When CoZnSnO₄ in Imma, orthorhombic is calculated with PBE+U, the ΔEf is -1.80 eV/atom.
We ran GFN1-xTB (tight binding) on RuNi₃Si₈ in Cmmm, orthorhombic and found that its atomic volume is 15.2 Å³/atom.
When Li₂Ag₄PtNi in R3̄m, rhombohedral is calculated with PBE, the density is 9.327 g cm⁻³, the ⟨dNN⟩ is 2.659 Å, the cell parameter a is 4.445 Å, the cell parameter along the c axis is 21.82 Å and the average distance from the Ag site to its 8 nearest neighbors is 2.728 Å.
When AlB2-type molybdenum diboride (on the lattice of TaB2) is calculated with PBE, the ⟨dNN⟩ is 2.007 Å and the average distance from the Mo site to its 12 nearest neighbors is 2.444 Å.
We ran PBE on SnGeC14 in Amm2 and found that its atomic volume is 7.5 Å³/atom.
When Ga₄ScAlN₆ in Cm, monoclinic (-1.2% uniaxial strain along [001]) is calculated with PET-MAD-S 1.6 (machine-learned potential), the elastic strain energy is 1.214 meV per atom and the uniaxial tensile stress (negative in compression) is -2.714 GPa.
We ran LAK on BaCaTi₂O₆ in P4/mmm, tetragonal and found that its theoretical smallest direct gap is 2.601 eV.
When SrPd₂AsGe in I4mm, tetragonal is calculated with LAK (remark: doubtful: it includes the strain energy of another functional's geometry), the ΔEf is -0.70 eV/atom.
When ZrHf₄N₅ in R3̄m, rhombohedral is calculated with r2SCAN, the DOS near EF (about ±0.2 eV) is 0.303 states/eV per atom.
We ran r2SCAN on CsInMo₂O₈ in P3̄m1, trigonal and found that its cell parameter a is 5.888 Å, its cell parameter along the c axis is 8.090 Å, its density is 3.881 g cm⁻³ and its ⟨dNN⟩ is 1.914 Å.
We ran HSE06@PBE on stannic oxide (SnO₂) in P6₂22, hexagonal and found that its theoretical smallest direct gap is 3.528 eV. When SnO2 (rutile, P42/mnm) is measured, the band gap is 3.5 eV.
We ran PET-OMat-S (machine-learned potential) on titania (TiO₂) in P4₂/nmc, tetragonal (remark: without LO-TO splitting) and found that its top zone-centre optical mode is 628 1/cm. When TiO2 (rutile, P42/mnm) is measured, the highest zone-centre phonon is 826 cm⁻¹ (Raman-active B2g mode).
When Rb3MnF5 in P4/mbm is calculated with r2SCAN, the net spin moment is 0.56 Bohr magnetons per atom.
We ran PBEsol on TaMoN in P4/nmm, tetragonal and found that its ρ0λ along c is 69.21 10⁻¹⁶ Ω m².
We ran PBE on Zr2N2O in P21/m (+3% biaxial strain in the (001) plane, other dimensions held) and found that its lowest ω_opt(Γ) (< 0 if imaginary) is -79.21 1/cm.
When GeSiO₄ in C2, monoclinic (+1.5% uniaxial strain along [100]) is calculated with PBE, the distance from silicon to the furthest atom in its first coordination sphere is 1.649 Å and the strain averaged over the two transverse directions is -0.393 %.